high-temperature barium metasilicate, (001) in-plane biaxial strain of +1.2% / HSE06 hybrid DFT / calculated smallest direct gap 6.431 eV / median energy of the optical transitions 13.11 eV
C2F6Se (P21/m), under 3 GPa / HSE06+D3 / lattice constant a 5.520 Å / density 3.198 g/cm³ / mean distance to the nearest neighbour 1.479 Å / shortest distance from C to its first shell of neighbours 1.334 Å / longest distance from C to its first shell of neighbours 1.476 Å
CaCdAs (C2/m), lattice parameters set to CaZnAs values / r2SCAN meta-GGA / calculated band gap 0.81 eV
tungstic oxide (P-421m) / r2SCAN meta-GGA (remark: doubtful) / mean electron effective mass 0.37 m_e; vs lab value: WO3 (P21/c): electron mass 0.9 m_e (298 K, approximate value)
Mg2V2O7 (P-1), -1.5% biaxial strain in the (001) plane / r2SCAN+D3(BJ) / calculated smallest direct gap 3.467 eV
Sr2PbH8 (C2/m) / optB88-vdW (remark: doubtful: it includes the strain energy of another functional's geometry) / formation energy -0.13 eV/atom
Sc3O4At (P4/mmm) / PET-MAD-S 1.6 (machine-learned potential) / shear modulus (Hill average) 46.87 GPa / Young's modulus (Hill average) 118.2 GPa / elastic constant C11 240.4 GPa / elastic constant C12 82.64 GPa / elastic constant C13 14.49 GPa / elastic constant C33 114.7 GPa
Sr2ZrTiO6 (P4/mmm) / TM / median energy of the optical transitions 6.892 eV